clean (-111)-oriented monoclinic HfO2 surface, F atom (in F5W; bonded to W, and to Hf of the surface; F-W 2.13 Å, F-surface Hf 2.17 Å) of the adsorbed product of the step WF6 → WF5* + F*, 0.76 nm⁻² coverage; r²SCAN on r²SCAN+rVV10 geometries (remark: the product may have lower forms); ground-state Bader charge of F -0.72 e; final-state Bader charge of F, including the core-hole charge -0.01 e; core-hole-induced increase in the adsorbate's Bader electron count (overestimates CT) 0.26
dimer-reconstructed Si0.5Ge0.5(100) bearing OH on Si and H on Ge in all dimers, in an alternating left-right pattern along the row, F atom (in F2N; bonded to N; accepting an H bond from O; one of 2 alike) of reacted NF3 (split into F2N (on Ge) and F (on Si)), 0.82 nm⁻² coverage; r²SCAN on r²SCAN+rVV10 geometries (remark: one random arrangement of the alloy; other products may be lower); ground-state Bader charge of F -0.39 e; range (max − min) of F 1s shifts over like atoms in the initial-state approximation 0.06 eV
C-type (bixbyite) In2O3(111) without adsorbates, F atom (in F5Mo; bonded to Mo, and to In of the surface; F-Mo 1.93 Å, F-surface In 2.30 Å; one of 2 alike) of reacted MoF6 (split into F5MoO (with O from the slab, on In) and F (on In)), 0.56 nm⁻² coverage; r²SCAN on r²SCAN+rVV10 geometries (remark: other products may be lower; less sure, as electrons probably drifted into a level that the hole pulls down); final-state Bader charge of F, including the core-hole charge 0.00 e; core-hole-induced increase in the adsorbate's Bader electron count (overestimates CT) 0.25
bare CoSi2(111), ending in a Si-Co-Si trilayer, F atom (bonded to Ta; one of 3 alike) of intact adsorbed TaF5, coverage 0.91 per nm²; r²SCAN on r²SCAN+rVV10 geometries (remark: partly dissociated, with a bond stretched by over 18%); ground-state Bader charge of F -0.62 e; final-state Bader charge of F, including the core-hole charge 0.03 e; core-hole-induced increase in the adsorbate's Bader electron count (overestimates CT) 0.68; range (max − min) of F 1s shifts over like atoms in the initial-state approximation 0.18 eV
clean W(110), F atom (in F3W; bonded to W, and to W of the surface; one of 2 alike) of the adsorbed product of the step WF4* → WF3* + F* (earlier: WF6 dissociates at its bond to F, then the fragment gives F to the face), 0.88 nm⁻² coverage; r²SCAN on r²SCAN+rVV10 geometries (remark: the product may have lower forms); ground-state Bader charge of F -0.69 e; final-state Bader charge of F, including the core-hole charge -0.04 e; core-hole-induced increase in the adsorbate's Bader electron count (overestimates CT) 0.72
structurally distorted (100)-oriented cubic TaN with a bare surface, F atom (bonded to C, and to Ta of the surface) of intact adsorbed hexafluorobutadiene, 0.65 nm⁻² coverage; r²SCAN on r²SCAN+rVV10 geometries (remark: the thin slab distorts; the surface is metastable, as it has a lower form; at best metastable, as a reacted form is lower); ground-state Bader charge of F -0.66 e; final-state Bader charge of F, including the core-hole charge -0.01 e; core-hole-induced increase in the adsorbate's Bader electron count (overestimates CT) 0.59
bare, unpassivated (110) GaAs, F atom (bonded to W; one of 6 alike) of intact adsorbed WF6, 0.74 nm⁻² coverage; r²SCAN on r²SCAN+rVV10 geometries; ground-state Bader charge of F -0.69 e; range (max − min) of F 1s shifts over like atoms in the initial-state approximation 0.42 eV
fluorinated wurtzite ZnO(10-10) slab, 11.9 F per nm², surface F atom (bonded to 3 Zn; 1.2 Å below the adsorbate-free surface's top heavy atom) beside reacted ClF3 (split into ClF2 (on O and Zn) and F (on Zn)), 0.75 nm⁻² coverage; r²SCAN on r²SCAN+rVV10 geometries (remark: the surface is metastable, as it has a lower form; other products may be lower); ground-state Bader charge of F -0.76 e; final-state Bader charge of F, including the core-hole charge -0.04 e